Computed values

4H-CSi, Ca<sub>Si</sub>, 4H polytype, charge 0, spin 1, on the quasi-cubic site of Si, about Cs symmetry, nucleus: C with 4 Si at 1.87 to 1.90 Å, 2.78 Å from the atom with the most spin, mean of 2 alike | r²SCAN on HSE06 geometries (remark: in a test radical the isotropic part was over 25% off the all-electron value) | isotropic ¹³C hyperfine coupling constant 10.3 MHz | axial component b of the carbon-13 hyperfine tensor (A∥ = a + 2b) 2.95 MHz